alpha-Al2O3 (R-3c), Mo on Al's site, charge +1, spin 1, about C1 symmetry, nucleus: O with 3 Al at 1.85 to 2.01 Å and 1 Mo at 1.99 Å, 1.99 Å from the atom with the most spin | r²SCAN on HSE06 geometries (remark: in a test radical the isotropic part was over 25% off the all-electron value) | ¹⁷O isotropic hyperfine coupling constant -4.95 MHz | axial component of the ¹⁷O hyperfine tensor, (A∥ − A_iso)/2 3.08 MHz
monoclinic ZrO2, osmium replacing zirconium, charge 0, spin 1, about C1 symmetry, nucleus: O with 1 Os at 2.05 Å and 3 Zr at 2.18 to 2.33 Å, 2.05 Å from the atom with the most spin | PBEsol on HSE06 geometries | ¹⁷O isotropic hyperfine coupling constant -3.88 MHz | axial component of the ¹⁷O hyperfine tensor, (A∥ − A_iso)/2 3.76 MHz | e²qQ/h for ¹⁷O -2.59 MHz | Voronoi spin population of the atom 0.099 electrons